Computed values

FeCo4Zn2Sn [P4/mmm] by DFT (LDA) => formation energy -0.04 eV per atom